Calculated properties

monoclinic C8H17N3O5 (P21, no. 4) / r2SCAN+rVV10 / number of electrons in occupied 2p states per N atom 3.8 / occupied N 2p band centre relative to the VBM -5.63 eV
rhombohedral Zr3NbCo8 (R3m, no. 160) / DFT-r2SCAN / g(E_F) 0.78 per eV per atom
orthorhombic RbMgIn2Cl5 (Immm, no. 71) / r2SCAN+rVV10 shifted to the HSE06 gap / refractive index along the a axis at 589 nm 1.95 / refractive index along the b axis at 589 nm 1.92 / refractive index n_c at 589 nm 2.00
monoclinic Rh2AuAl8 (C2/m, no. 12) / DFT-r2SCAN / ΔE_f -0.5 eV per atom
orthorhombic C6H11N2O4P (C2221, no. 20) / r2SCAN+rVV10 shifted to the HSE06 gap / lowest photon energy with direct absorption coefficient α_dir ≥ 1 μm⁻¹ 6.35 eV / computed onset energy in excess of the band gap E_g 0.09 eV / lowest photon energy with direct absorption coefficient α_dir ≥ 10 μm⁻¹ 6.61 eV / linear absorption coefficient (direct transitions, 589 nm) 0.00 per μm / ideal solar cell efficiency for a 0.5 μm thick absorber with direct absorption only 0.0 %
tetragonal BiAlTeCl4 (I-4, no. 82) / r2SCAN+rVV10 shifted to the HSE06 gap / lowest photon energy with direct absorption coefficient α_dir ≥ 1 μm⁻¹ 3.01 eV / computed onset energy in excess of the band gap E_g 0.18 eV / lowest photon energy with direct absorption coefficient α_dir ≥ 10 μm⁻¹ 3.82 eV / linear absorption coefficient (direct transitions, 589 nm) 0.00 per μm / ideal solar cell efficiency for a 0.5 μm thick absorber with direct absorption only 3.8 %
tetragonal ordered BaZn2Sn0.5Si1.5 (P4mm, no. 99), tin-119 Mössbauer spectra / DFT-r2SCAN / δ(Sn) relative to CaSnO3 or SnO2 1.81 mm/s / ΔE_Q(Sn) -0.96 mm/s / electric field gradient V_zz at Sn 11.6 ×10²¹ V/m² / electric field gradient asymmetry η at the tin nucleus 0.00
GeV(BO3)2 (R-3) / r2SCAN+U / ratio of bulk modulus to shear modulus 1.66 / v_l 8.52 km/s / shear sound velocity 4.92 km/s / average sound velocity 5.47 km/s / Debye temperature T_D 783 K / κ_min 2.4 W/(m·K)
tetragonal La2Ni4CuSb3 (P-4m2, no. 115) / DFT-r2SCAN / imaginary part of the interband dielectric function at 0.5 eV 74 / imaginary part of the interband dielectric function at 0.75 eV 33 / imaginary part of the interband dielectric function at 1 eV 25 / imaginary part of the interband dielectric function at 1.25 eV 20 / imaginary part of the interband dielectric function at 1.5 eV 17 / imaginary part of the interband dielectric function at 2 eV 14
Ba3Th2UN6 (C2/m) / DFT-r2SCAN / g(E_F) 0.21 per eV per atom
tetragonal K2ReI2Cl4 (I4/mmm, no. 139) / r2SCAN+rVV10 shifted to the HSE06 gap / long-wavelength refractive index 1.97 / electronic contribution to the dielectric constant 3.87 / n at 589 nm 2.07 / long-wavelength refractive-index anisotropy 0.168 / birefringence Δn at 589 nm 0.224 / constringence 11
cubic Eu3AsBr3 (Pm-3m, no. 221) / DFT-HSE06 / computed energy gap 0.8 eV